Simulation summary

* tetragonal In5NiRh4 [P4/mmm], (110) surface, film thickness 4.4 Å: DFT (PBEsol) work function 4.56 eV
* monoclinic Ni9Hf2Ca [C2/m], Pt incorporated on the Ni sublattice (site 2 of 3), on 1 of 27 sublattice sites: AM05 (remark: doubtful) net spin magnetization integrated over the cell 0.006 μB
* orthorhombic Sn2RhLa [Cmcm], (100) surface, film thickness 4.5 Å: HSE06 hybrid DFT calculated band gap 0.00 eV
* tetragonal Mg8Ca [I4/mmm], Cd incorporated on the Mg sublattice (next to 1 Ca and 11 Mg), on 1 of 24 sublattice sites: PET-OMAD-S (machine-learned potential) ΔE_sub -0.33 eV
* B1 neptunium monosulfide, (001) surface, film thickness 5.4 Å: r2SCAN meta-GGA DOS near EF (about ±0.2 eV) 0.562 states/eV per atom, spin polarization around the Fermi energy 1.85 %, largest local spin magnetic moment μ_spin 3.990 μB
* orthorhombic In4IrCa [Pmma]: r2SCAN meta-GGA DOS near EF (about ±0.4 eV) 0.248 states/eV per atom
* tetragonal PbSnSeTe [I-4m2]: r2SCAN meta-GGA (remark: doubtful: two programs disagree under PBEsol) k (589 nm) 4.077
* monoclinic Ni5PtCoFe3 [Pm]: r2SCAN meta-GGA (remark: doubtful: it includes the strain energy of another functional's geometry) formation enthalpy -0.09 eV/atom
* FePtO2, (11-20) film, slab thickness of about 8 Å, indexed in the ordered cell, Fe atoms nearest the surface replaced with Cr: BEEF-vdW DOS near EF (about ±0.2 eV) 0.714 states/eV per atom, spin polarization around the Fermi energy -37.17 %, largest local spin magnetic moment μ_spin 2.613 μB
* CsRbHCl [R3m], neutral Cs interstitial, 28-atom cell: DD-PBE0 calculated widest gap in the density of states around EF 3.473 eV, calculated E_LUMO − E_HOMO 1.974 eV, net spin magnetization integrated over the cell 1 μB, largest local spin magnetic moment μ_spin 0.033 μB
* hexagonal InNi6Sb [P-6m2], neutral Ni vacancy (site 1 of 2), 24-site supercell: DFT-LDA DOS near EF (about ±0.4 eV) 0.917 states/eV per atom
* orthorhombic ZrAg2K2Te4 [C222]: BLYP atomic volume 38.2 Å^3/atom